reaction Rh(C2H4)2(Cp)* + H* → Rh(C2H4)2* + CpH* on Rh(211) | harmonic transition-state theory on rev-vdW-DF2 (remark: this method missed its lab check on barriers; only an estimate, as no saddle converged) | log10 of the forward rate constant in s⁻¹ (200 °C, per site at unit coverages) 5.5 | log10 of the forward rate constant in s⁻¹ (300 °C, per site at unit coverages) 6.9 | log10 of the forward rate constant in s⁻¹ (400 °C, per site at unit coverages) 7.9
splitting of CHCCH* into co-products CHC* and CH* on the (110) face of tungsten | harmonic transition-state theory on optB88-vdW//rev-vdW-DF2 (remark: the same calculation in rev-vdW-DF2 missed its lab check on barriers) | log10 of the forward rate constant in s⁻¹ (200 °C) 9.4 | log10 of the forward rate constant in s⁻¹ (300 °C) 10.1 | log10 of the forward rate constant in s⁻¹ (400 °C) 10.6 | log10 of the backward rate constant in s⁻¹ (300 °C, per site at unit coverages) -0.8